{"compound": "AbA–BcB stacking of bilayer MoSSe with its S-Mo-Se sheets in S-to-S contact", "system": "registry given bottom first, anions in caps, symmetric dual-gate FET doping, electronic T = 300 K, frozen ions, top-minus-bottom vacuum offset with both sides extrapolated to the slab center (halfway between the outermost atoms)", "method": "r²SCAN+rVV10", "remark": "this method missed its lab check", "electrostatic potential difference across the stack at a hole concentration of 3×10¹³ cm⁻² [mV]": -52.7, "electrostatic potential difference across the stack at a hole concentration of 1×10¹³ cm⁻² [mV]": -61.2, "electrostatic potential difference across the stack at a hole concentration of 0.3×10¹³ cm⁻² [mV]": -64.6, "electrostatic potential step Δφ in the undoped limit [mV]": -66.1, "out-of-plane potential step at electron sheet concentration n_s = 0.3×10¹³ cm⁻² [mV]": -48.3, "out-of-plane potential step at electron sheet concentration n_s = 1×10¹³ cm⁻² [mV]": -30.8}
{"compound": "MeOH adsorbed on amorphous SiO2 with 2.1 OSiMe3 and 2.1 OH per nm²", "system": "adsorbed as the whole molecule, 0.69 per square nanometre", "method": "ωB97M-V//r²SCAN+rVV10", "remark": "not checked against measurements; distant slab atoms move, so it may depend on the cell's size; one small patch, and a learned potential made the glass; the surface is metastable, as it has a lower form", "binding energy to the surface (negative if bound) [eV]": -0.75}
{"compound": "a-InGaZnO (In:Ga:Zn = 1:2:1)", "system": "O vacancy holding one H (charge 0; as H on metal; the missing O was bonded to 1 In and 2 Zn; nearest metals Zn at 1.8 Å, Zn at 1.8 Å, In at 2.6 Å, Ga at 3.3 Å and Ga at 3.7 Å)", "method": "LAK on r²SCAN geometries", "remark": "not checked against measurements; a learned potential made the glass; this form is never the stable one in HSE06", "square root of the second central moment of the full EPR spectrum due to In, Ga and H hyperfine interactions [mT]": 883.3, "standard deviation of the complete electron paramagnetic resonance line shape from hyperfine coupling to all indium, gallium and hydrogen nuclei but the single largest contributor [mT]": 6.0, "participation ratio (PR) of the spin density as a fraction of a roughly 170-atom cell": 0.026}
{"compound": "bare (100)-oriented silicon surface with asymmetric dimers in a primitive (2×2) pattern", "system": "Al atom (in CH3AlCl; bonded to C and Cl, and to 2 Si of the surface) of reacted AlMe2Cl (split into CH3AlCl (on Si) and CH3 (on Si)), surface coverage 0.85 nm⁻²", "method": "HSE06 ΔSCF on r²SCAN+rVV10 geometries", "remark": "its lab check passed, but had no case like this; its calibration, in a metal, may not carry over; other products may be lower", "Al 2p3/2 XPS peak position on a binding-energy scale zeroed at the adsorbate-free surface's vacuum level and calibrated with one measured line [eV]": 77.83}
{"compound": "gas-phase dissociative electron attachment e⁻ + Al(nPr)Cl → AlCl + nPr⁻", "method": "PBE0-D3(BJ)//ωB97X-D3(BJ)", "remark": "not checked against measurements", "thermodynamic threshold (T = 0 K) [eV]": 1.56}
{"compound": "gaseous AlMe(OSiH3)", "system": "name: methyl(siloxo)aluminium", "method": "binary-encounter-Bethe (BEB) theory on Hartree-Fock orbitals with an ωB97M-V threshold", "remark": "not checked against measurements", "total electron-impact ionization cross section at 50 eV [Å²]": 11.0, "total electron-impact ionization cross section at 70 eV [Å²]": 11.4, "total electron-impact ionization cross section at 100 eV [Å²]": 10.9, "total electron-impact ionization cross section at 200 eV [Å²]": 8.40, "total electron-impact ionization cross section at 500 eV [Å²]": 4.83, "total electron-impact ionization cross section at 1000 eV [Å²]": 2.90}
{"compound": "OH-terminated amorphous InGaZnO4 (6.9 OH nm⁻²)", "system": "Cl atom (in Cl3Si; bonded to Si; one of 3 alike) of reacted SiCl4 (split into Cl3Si (on O) and Cl (on Ga)), surface coverage 0.86 nm⁻²", "method": "r²SCAN on r²SCAN+rVV10 geometries", "remark": "one small patch, and a learned potential made the glass; the surface is metastable, as it has a lower form; other products may be lower", "Bader charge on Cl in the ground state [e]": -0.74, "net Bader charge of the core-ionized chlorine atom, core-hole charge included [e]": 0.01, "ΔN_Bader of the adsorbate (core-hole state minus ground state, overestimates charge transfer)": 0.15, "CLS_max − CLS_min for Cl 2p3/2 over like atoms (initial state) [eV]": 0.21}
{"compound": "CH3NCH2CH2N on Al/Ni-terminated NiAl(110)", "method": "rev-vdW-DF2", "adsorbate net charge from Bader charge analysis [e]": -1.99, "work function shift on adsorption at 1 adsorbate per 0.94 nm² [eV]": -0.81, "largest harmonic frequency of the adsorbed species [cm⁻¹]": 2943}
{"compound": "the reaction SiN(CH3)2* → N(CH3)2* + Si* on Si/Ti-terminated C54-TiSi2(131) (axes a < b < c)", "method": "optB88-vdW//rev-vdW-DF2", "remark": "the same calculation in rev-vdW-DF2 missed its lab check", "activation barrier relative to the adsorbed reactant [eV]": 0.31}
{"compound": "ferroelectric Pca2_1 Hf0.5Zr0.5O2(111) film sandwiched between Ru(0001) electrodes under short-circuit conditions", "system": "6 cation planes thick, ordered alloy, hcp Ru strained to fit the film, abrupt single-domain model, polarization counted from cubic fluorite, with 1 O added for each outermost cation at its top interface, polarized toward the top interface", "method": "PBEsol with a finer k-mesh on r²SCAN+rVV10 geometries", "remark": "the same calculation in HSE06 missed its lab check", "electron barrier height for polarization directed away from the interface [eV]": 1.61, "n-type Schottky barrier with polarisation pointing towards the interface [eV]": 2.27, "Φ_p (P pointing away from the interface) [eV]": 2.42, "hole barrier Φ_h at the interface with positive bound polarization charge [eV]": 1.76}
{"compound": "neutral Co atom interacting with a neutral La atom in vacuum", "system": "for the lowest-energy unrestricted determinant found", "method": "scalar-relativistic r²SCAN", "mean-square total spin ⟨S²⟩ at a distance of 0.7 Å": 2.01, "mean-square total spin ⟨S²⟩ at a distance of 0.8 Å": 0.07, "mean-square total spin ⟨S²⟩ at a distance of 0.9 Å": 0.00, "mean-square total spin ⟨S²⟩ at a distance of 1 Å": 0.00, "mean-square total spin ⟨S²⟩ at a distance of 1.1 Å": 0.00, "mean-square total spin ⟨S²⟩ at a distance of 1.2 Å": 0.00}
{"compound": "the 180° domain wall on (010) in polar orthorhombic (Pca21) ZrO2", "system": "with the tetragonal pattern reversed and the polar layers shifted by half a cell, strained across the polar axis by 0% along a and +3% along b", "method": "PBEsol", "remark": "not checked against measurements", "ΔP across the domain wall with O confined to its cation tetrahedron [μC/cm²]": 99.2}
{"compound": "the first transition state in the aqueous oxidation of the Si-Ge bond of SiH2(GeH3)-GeH3 (a cluster model of SiGe) by H2O2 with F⁻", "system": "3 further explicit waters, etchant at 1 mol/L, its parts already together, multistep oxidation; at this point: Si-O forms and H transfer", "method": "B3LYP-D4/C-PCM", "Si-Ge bond distance (bond to the leaving group) [angstrom]": 2.473, "modulus of the imaginary frequency ω_i [cm⁻¹]": 135, "bond-forming Si–O distance [angstrom]": 2.135, "angle between the incoming and leaving groups at the reaction center [°]": 172}
{"compound": "gaseous Ga(SiH3)3", "system": "name: tris(silyl)gallium", "method": "ωB97M-V without VV10//ωB97X-D3(BJ)", "total dipole moment [D]": 0.09}
{"compound": "Al(CH3CH(CH2)CH3)2I* → Al(CH3CH(CH2)CH3)I* + CH3CH(CH2)CH3* on the Al/Sc-terminated Al3Sc(111) surface", "method": "rev-vdW-DF2", "remark": "this method puts whole depositions too far uphill; an adsorbate has partly split", "reaction energy with each species adsorbed separately [eV]": -0.03}
{"compound": "vacant N site near the interface of Si3N4 on both polar faces of Al0.25Ga0.75N", "system": "5.8 Å into the Al0.25Ga0.75N from interface 2, the N face, (000-1), of Al0.25Ga0.75N against Si3N4, at a site bonded to 2 Al + 2 Ga, Fermi level at the VBM of Al0.25Ga0.75N, against N2 molecules", "method": "r2SCAN", "remark": "one site in one model; not checked against measurements", "formation energy, charge state +3 [eV]": 1.05, "formation energy, charge state +2 [eV]": 1.34, "formation energy, charge state +1 [eV]": 1.73, "formation energy, charge state 0 [eV]": 4.75}
{"compound": "gas-phase reaction [GaMe2(OH)]2 → 2 GaMe2(OH)", "method": "a collision-limit estimate on PBE0-D3(BJ)", "remark": "not checked against measurements", "log10 of the upper limit to the high-pressure-limit rate constant (s⁻¹) at 200 °C": 1.5, "log10 of the upper limit to the high-pressure-limit rate constant (s⁻¹) at 300 °C": 4.7, "log10 of the upper limit to the high-pressure-limit rate constant (s⁻¹) at 400 °C": 7.0}
{"compound": "gas-phase abstraction Ir(EtCp)(chd) + OH → Ir(cyclo[C(CHCH3)CHCHCHCH])(chd) + H2O", "system": "chd: 1,3-cyclohexadiene", "method": "PBE0-D3(BJ)//ωB97X-D3(BJ)", "remark": "the same calculation in ωB97M-V missed its lab check on transition metals' reaction enthalpies", "enthalpy change from reactants to products at 298 K [kJ/mol]": -119.1}
{"compound": "an isolated pair of neutral Na and V atoms", "system": "lowest electronic state found, the interaction energy over the bare nuclei's repulsion", "method": "scalar-relativistic r²SCAN", "remark": "not checked against measurements; r2SCAN's free V atom has a configuration that isn't the lowest in CCSD(T)", "screening function at r = 1.3 Å": 0.00552, "screening function at r = 1.4 Å": 0.00391, "screening function at r = 1.5 Å": 0.00282, "screening function at r = 1.6 Å": 0.00208, "screening function at r = 1.8 Å": 0.00118, "screening function at r = 2 Å": 0.000562}
{"compound": "the gas-phase reaction Ta(OMe)5 + HF → TaF(OMe)4 + MeOH", "method": "PBE0-D3(BJ)", "remark": "not checked against measurements; the reactants first form a complex; a lower saddle may have been missed; the barrier from the reactants' complex may be much higher", "single-step enthalpy barrier at 298 K from separated reactants [kJ/mol]": -35.0, "entropy of activation at 298 K and 1 bar (elementary step, from separated reactants) [J/(mol K)]": -149}
{"compound": "aqueous oxidation of the Ge-H bond of GeH(GeH3)2-H (a cluster model of germanium) by peracetic acid with HF", "system": "microsolvated by 3 additional waters, 1 M etchant with its components preassociated, oxidation in a single step", "method": "r²SCAN-D4/SMD//B3LYP-D4", "remark": "this method missed its lab check; B3LYP-D4 and ωB97M-V disagree, so the saddle may be misplaced; ωB97M-V's barriers for Ge and SiGe are far above those from measured etch rates", "maximum Gibbs energy rise from the reactants or any minimum to a later transition state at 25 °C [kJ/mol]": 62.9, "log10 of the per-bond transition state theory rate in s⁻¹ at 25 °C with 1 M preformed etchant complex": 1.8}
{"compound": "neutral Ne atom interacting with a neutral Tl atom in vacuum", "system": "pair energy minus the sum of the isolated-atom energies, lowest state found", "method": "scalar-relativistic LDA", "remark": "not checked against measurements; lacks spin-orbit coupling, which matters here", "interaction energy ΔE_int at 0.9 Å [eV]": 159.8, "interaction energy ΔE_int at 1 Å [eV]": 103.2, "interaction energy ΔE_int at 1.1 Å [eV]": 67.06, "interaction energy ΔE_int at 1.2 Å [eV]": 42.98, "interaction energy ΔE_int at 1.3 Å [eV]": 27.63, "interaction energy ΔE_int at 1.4 Å [eV]": 17.85}
{"compound": "monoclinic Al7InN8", "space_group": "Cm", "system": "substitutional ruthenium impurity at the indium site (RuIn), ordered phase of the alloy", "method": "r2SCAN", "r_min(Ru–N), charge state q = +3 [angstrom]": 1.87, "displacement of Ru from the lattice site in charge state +3 [angstrom]": 0.05, "r_min(Ru–N), charge state q = +2 [angstrom]": 1.89, "displacement of Ru from the lattice site in charge state +2 [angstrom]": 0.09, "r_min(Ru–N), charge state q = +1 [angstrom]": 1.95, "displacement of Ru from the lattice site in charge state +1 [angstrom]": 0.11}
{"compound": "a-InGaO (In:Ga = 1:5)", "system": "O atom (neighbours Ga at 1.85 Å (which has 4 O), Ga at 1.85 Å (4 O), In at 2.13 Å (4 O); 2.86 Å from the defect) at an O vacancy (charge +1; the missing O was bonded to 1 In and 2 Ga; nearest metals Ga at 1.8 Å, In at 2.0 Å, Ga at 2.5 Å, Ga at 3.4 Å and Ga at 3.5 Å)", "method": "HSE06 on r²SCAN geometries", "remark": "not checked against measurements; a learned potential made the glass", "¹⁷O isotropic hfcc [MHz]": -89.0, "principal ¹⁷O HFCC (smallest in magnitude) [MHz]": -78.0, "principal ¹⁷O hyperfine coupling constant of intermediate magnitude [MHz]": -78.0, "largest-magnitude principal component of the oxygen-17 hyperfine interaction [MHz]": -112}
{"compound": "β-Si3N4(0001) surface with 6.0 NH2 and 6.0 NH groups per nm²", "system": "surface N atom (bonded to 2 Si, and to Al of the adsorbate; 1.5 Å below the adsorbate-free surface's top heavy atom) beside the adsorbed product of the step N-AlMeCl* + NH3 → N-AlCl(NH2)* + CH4 (earlier: AlMe2Cl monomer binds at N-H and loses Me as CH4), surface coverage 0.67 nm⁻²", "method": "HSE06 ΔSCF on r²SCAN+rVV10 geometries", "remark": "its lab check passed, but had no case like this; the product may have lower forms", "N 1s XPS peak position on a binding-energy scale zeroed at the adsorbate-free surface's vacuum level and calibrated with one measured line [eV]": 399.96, "ΔBE(N 1s) vs. the substrate peak [eV]": -0.47}
{"compound": "amorphous SiO2 with one OH group per six Si atoms (Si36O75H6 model)", "system": "one H2O molecule, one amorphous cell, at its Si7O7 ring bottleneck, nearest atom 2.04 Å from the center in the gas-free matrix, minimum penetrant–matrix distance H–O 1.97 Å", "method": "transition-state theory on r²SCAN+rVV10", "remark": "not checked against measurements; the glass is a bond-switching model; uncertain by an order of magnitude or more; a real film may be far more permeable", "log10(P in mol/m/s/Pa) for the given cell, dilute-gas regime, 200 °C": -17.0, "log10(P in mol/m/s/Pa) for the given cell, dilute-gas regime, 400 °C": -16.4}
{"compound": "organosilicate glass (SiCOH) with CH3/Si = 2/3 (Si27C18O45H54 model)", "system": "reaction Si-O + HCl → Si-Cl + H-O of one molecule with one Si-O bond, scission of one 1.63 Å bond chosen for its low-lying transition state, with 3 O and 1 C around the attacked silicon and 2 Si subtending 140° at the leaving oxygen", "method": "r²SCAN+rVV10", "remark": "not checked against measurements; the glass is a bond-switching model", "ΔE(free molecule + empty glass → pre-reaction complex) [eV]": -0.39}
{"compound": "Si2N2O (amorphous, surface groups per nm²: 1.7 NH2, 3.4 OH, 3.4 NH)", "system": "etch step (*NH)(*O)SiF2 + HCl(g) → (*O)SiClF2···*NH2 (HCl adding across the Si-N back bond; once the site has reacted with 1 HF), starting coordination of the Si site: 2 F at 1.58, 1.60 Å + 1 O at 1.62 Å + 1 N at 1.68 Å, A_cell = 1.18 nm²", "method": "rev-vdW-DF2//r²SCAN+rVV10", "remark": "r2SCAN+rVV10 missed its lab check on barriers; a higher saddle may lie on the way; a lower path may exist; its edge-sharing tetrahedra may be unusually reactive; one patch of a glass that a learned potential made; one site of one small amorphous model; other bonds change too; the saddle covers only a later part of the step; the surface is metastable, as it has a lower form", "activation energy relative to the start of the reaction path [eV]": 0.67, "ΔE‡ measured from the separated reactants [eV]": -0.15}
{"compound": "neutral Al atom interacting with a neutral W atom in vacuum", "system": "lowest-lying state found, central collision (b = 0), energy in the centre-of-mass frame", "method": "scalar-relativistic Hartree-Fock", "remark": "not checked against measurements; lacks spin-orbit coupling, which matters here", "minimum internuclear distance at a collision energy of 1 eV [angstrom]": 2.165, "minimum internuclear distance at a collision energy of 3 eV [angstrom]": 1.945, "minimum internuclear distance at a collision energy of 10 eV [angstrom]": 1.642, "minimum internuclear distance at a collision energy of 30 eV [angstrom]": 1.337, "minimum internuclear distance at a collision energy of 100 eV [angstrom]": 1.043}
{"compound": "a free-standing (101) film of 8 cation layers cut from polar orthorhombic (Pca21) Hf0.5Zr0.5O2", "system": "polar axis c, Hf and Zr in alternate planes, at -3% biaxial strain, with 1 × (OH⁻ added on the positive face and H⁺ added on the negative face) per 35 Å² cell", "method": "PBEsol on r²SCAN+rVV10 geometries", "remark": "not checked against measurements; sensitive to the arrangement of H", "vacuum level of the positively polarized surface relative to the negatively polarized surface [eV]": -0.02}
{"compound": "Al(CH2CHCH2)I on Al/Co-terminated CoAl(110)", "method": "rev-vdW-DF2", "adsorbate net charge from Bader charge analysis [e]": 0.07, "work function shift on adsorption at 1 adsorbate per 0.91 nm² [eV]": -0.70, "largest harmonic frequency of the adsorbed species [cm⁻¹]": 2997}
{"compound": "hexagonal Ru (ruthenium metal)", "space_group": "P63/mmc", "system": "N–vacancy complex", "method": "r²SCAN+rVV10 on rescaled r²SCAN geometries", "remark": "not checked against measurements", "log₁₀ c_v for 50% N trapping at 100 °C (c_v in vacancies per host atom)": -18.0, "log₁₀ c_v for 50% N trapping at 400 °C (c_v in vacancies per host atom)": -10.2, "log₁₀ c_v for 50% N trapping at 800 °C (c_v in vacancies per host atom)": -6.5}